First-principles data

According to DFT-r2SCAN, ordered Ba1.5Sr0.5TiReO6 in I-42d, tetragonal has a theoretical E<sub>g</sub> of 0.8 eV.
At the DFT-PBE level, Cr2Te3 in P-31c shows a theoretical E<sub>g</sub> of 0.0 eV.